When the reaction Hf(NMe2)4 → C8H23HfN4* + H* (by C-H scission; Hf(NMe2)4 = tetrakis(dimethylamido)hafnium) at a full inhibitor layer of 1,2,4-triazole (bound by triazole → C2H3N3*; 2.7 per nm²) on pristine W(110) (supercell area 1.48 nm², p_gas = 10 Pa) is calculated with transition-state theory on r2SCAN+rVV10 (remark: not checked against measurements; with estimated vibrations), the Arrhenius activation energy at 250 °C, relative to the adsorbed state is 0.27 eV, the log10(A / s⁻¹) for the reaction from the adsorbed state at 250 °C is 13.1, the log10 of the first-order rate constant for reaction of the adsorbed species, in s⁻¹, at 250 °C is 10.5, the log10 of the backward rate constant (s⁻¹) at 250 °C is 7.1 and the base-10 logarithm of the reactive sticking coefficient, 250 °C is -0.2. We ran rev-vdW-DF2 on TiBr4 adsorbed on the silicon-terminated (021) face of the C49 polymorph of TiSi2 (a axis shortest, b axis longest) (remark: this method missed its lab check on binding energies; some starts fell apart, so it may be short-lived) and found that its ΔG of adsorption at 200 °C and a pressure of 10 Pa, harmonic adsorbate model is 0.74 eV, its ΔG of adsorption at 300 °C and a pressure of 10 Pa, harmonic adsorbate model is 0.99 eV and its ΔG of adsorption at 400 °C and a pressure of 10 Pa, harmonic adsorbate model is 1.24 eV. When a Ru atom (in C7H9Ru; bonded to 5 C, and to 2 N of the surface) of the adsorbed product of the step N-H* + Ru(EtCp)2 → N-Ru(EtCp)* + EtCpH on NH2/NH-terminated β-Si3N4(0001) with 6.0 NH2 nm⁻² and 6.0 NH nm⁻² (adsorbed at a surface density of 0.67 × 10¹⁴ per cm²) is calculated with r2SCAN+rVV10 (remark: the product may have lower forms), the shortest Ru–C bond length is 2.09 Å, the maximum bond distance r_max(Ru–C) is 2.21 Å, the d_min(Ru_ads–N_surf) is 1.94 Å, the maximum Ru–N bond distance to the substrate is 2.51 Å and the perpendicular height above the outermost heavy atom of the adsorbate-free substrate is 1.3 Å. We ran DFT (r2SCAN) on Ta at the (20-21)[1-210] symmetric tilt grain boundary in hcp Ru (substituting for Ru 2.4 Å from the boundary plane, one solute atom per 0.72 nm²) (remark: this method missed its lab check) and found that its solute binding energy relative to a substitutional site in bulk Ru, negative if bound is -0.07 eV. When Ba-substituted polar orthorhombic HfO2 with Ba on 3.12% of cation sites and 1.56% of the O sites vacant to compensate it ((111) film, in-plane biaxial strain -1%, a single quasi-random Hf31BaO63 configuration, best (lowest) unconstrained path found for reversing P in 32 f.u.) is calculated with HSE06 on r2SCAN+rVV10 geometries, the computed band gap (at the transition state) is 5.64 eV. We ran r2SCAN-D4//ωB97X-D3(BJ) on gaseous CH2Ph (name: benzyl radical) (remark: not checked against measurements) and found that its VIE is 7.36 eV, its EA_v is 0.68 eV and its vertical detachment energy of the anion is 0.81 eV. We ran r2SCAN + Boltzmann transport with a constant mean free path on LaPdTl (P-62m) (r2SCAN structure) (remark: not checked against measurements) and found that its transverse ordinary magnetoresistance Δρ/ρ_0 (three-axis mean, B × mean free path = 100 T·nm) is 2.3 %, its transverse ordinary magnetoresistance Δρ/ρ_0 (three-axis mean, B × mean free path = 1000 T·nm) is 55 %, its longitudinal Lorentz-force magnetoresistance Δρ/ρ_0 (three-axis mean, B × mean free path = 100 T nm) is 1.1 % and its longitudinal Lorentz-force magnetoresistance Δρ/ρ_0 (three-axis mean, B × mean free path = 1000 T nm) is 20 %. We ran rev-vdW-DF2//r2SCAN+rVV10 on the reaction Hf(PMe3)* + 4 F* → Hf vacancy + HfF4(PMe3)(g) at a top Hf atom (originally bonded to already come out onto the surface, 6.3 Å from its site, and has 6 F) on fluorinated (-111)-oriented slab of monoclinic HfO2 with 18.3 × 10¹⁴ fluorine atoms per cm² (reconstructed surface, 1.31 nm² cell) (remark: not checked against measurements; a state may be metastable; the surface has many rebuilt forms, and lower ones may exist; the surface is metastable, as it has a lower form) and found that its energy required for desorption of the etch product is 2.87 eV. We ran DFT (PBEsol) on rutile TiO2 with 2 Sc for Ti and 2 Ta for Ti in 8 formula units (lowest arrangement found, stress-free, space group Ima2, the ideal rutile cell's axes a ≤ b) (remark: not checked against measurements; functionals disagree on whether it's polar; undoped rutile TiO2 comes out much too soft; includes local shifts around the defects) and found that its average polar displacement of Ti along a is 0.000 Å, its mean polar off-centring of titanium along the b axis is 0.000 Å and its mean Ti polar displacement along the c axis is 0.049 Å. When the electron-induced dipolar dissociation of gaseous TaBr2 into Br⁻ and TaBr⁺ is calculated with B2GP-PLYP-D3(BJ)//ωB97X-D3(BJ) (remark: not checked against measurements; a ground state's spin is unsure), the thermodynamic threshold (T = 0 K) is 8.62 eV. When the gas-phase dissociative ionization e⁻ + InMe2Ph → InMe2 + Ph⁺ + 2 e⁻ is calculated with ωB97M-V//ωB97X-D3(BJ) (remark: not checked against measurements), the thermodynamic threshold (T = 0 K) is 11.30 eV. When an O atom (bonded to 2 In and 1 Ga at 1.82 to 2.21 Å) in amorphous InGaZnO4 cooled from the melt at 3 K/ps (pristine structure from quench run 2) is calculated with HSE06 on r2SCAN geometries (remark: such values missed their lab check; a learned potential made the glass), the ¹⁷O quadrupolar coupling constant C_Q is 4.97 MHz.